Within HSE06 on r2SCAN geometries, an In atom (with a share of the trapped electrons; neighbours O at 2.10, 2.19 and 2.26 Å; nearest metal In at 3.26 Å; 1.86 Å from the defect) at an O vacancy (charge 0; the missing O was bonded to 4 In; nearest metals In at 1.9 Å, In at 2.3 Å, In at 2.5 Å, In at 2.7 Å and Zn at 3.1 Å) in non-crystalline In-Zn oxide of metal composition In:Zn = 5:1 (remark: such values missed their lab check, which had only other elements; a learned potential made the glass; it may ionize in a larger cell) is found to have a C_Q(¹¹⁵In) of -281 MHz and a quadrupolar asymmetry of 0.29.